Computed values

Compound	Space group	Case	Method	Remark	Result
Ca₂HfO₄ (100) surface	#61	-	r2SCAN	-	E_surf 1.09 J m-2
AsMgPSi	#24	-	r2SCAN	-	theoretical density 2.98 g/cc; energy above the convex hull of competing phases 5 meV atom⁻¹; atomization energy per atom 3.63 eV per atom
GdKS₄	#125	-	HSE06	-	calculated E_gap 2.06 eV
Be₃Se₄Zn	#121	temperature: 300	r2SCAN	-	c-axis phonon thermal conductivity κph at T = 300 K (Boltzmann transport equation, r²SCAN meta-GGA) 25.34 W m-1 K-1
Cl₁₄Mn₃Rb₆	#143	-	r2SCAN+U	the magnetic order is undecided	largest atom-resolved magnetic moment 4.33 Bohr magnetons; magnetic polarization J 0.20 T; energy change from FM to the most stable non-FM ordering 0.0 meV per magnetic atom
CuInSeS	Cc	temperature: 300	Boltzmann equation in the hybrid HSE06	-	HSE06 lattice thermal conductivity κ_lat at 300 K, averaged over x, y and z 6.01 W m-1 K-1; κL along the lowest-κ direction at 300 K (HSE06, BTE) 5.41 W m-1 K-1; highest-to-lowest directional ratio of lattice thermal conductivity κl at 300 K obtained by solving the BTE with HSE06 1.22; mode-averaged relative phonon linewidth ⟨Γ/ω⟩ (HSE06 + BTE, 300 K) 3.09 %; wave-like tunneling fraction of κL at 300 K from the Boltzmann transport equation with HSE06 1.65 %
NiO₃Sn	#148	-	r2SCAN+U with independent particles and r2SCAN+U's gap, where absorption reaches 1 per μm	0.63 eV above the gap	absorption onset (α = 1 μm⁻¹) 3.06 eV
Pr3Nd2Te6	C2/m	-	rev-vdW-DF2	-	volume 34.0 Å3/atom